First-principles data

Task: estimate the PBEsol result for B1-phase AlN with B occupying 4.17% and Gd occupying 4.17% of cation sites (fully relaxed Al₄₄B₂Gd₂N₄₈ supercell, one special quasi-random structure) (remark: the same calculation in r2SCAN+rVV10 missed its lab check).
Answer: energy relative to the wurtzite phase 285.4 meV per formula unit

Q: What does PBEsol ΔSCF on r2SCAN+rVV10 geometries give for an N atom (in C6H18N3Zr; bonded to 2 H and Zr; accepting an H bond from N) of the adsorbed product of the step N-Zr(NEtMe)3* + NH3 → N-Zr(NH2)(NEtMe)2* + HNEtMe (earlier: Zr(NEtMe)4 binds at N-H and loses NEtMe as HNEtMe) on β-Si₃N₄ (0001) facet functionalized with NH₂ at 6.0/nm² and NH at 6.0/nm² (surface coverage 0.67 nm⁻²) (remark: its lab check passed, but had no case like this; the product may have lower forms)?
A: The core-level N 1s binding energy (from the vacuum level of the adsorbate-free surface, calibrated to one measured line) is 401.18 eV and the core-level N 1s binding-energy shift (relative to the substrate's own line) is 0.63 eV.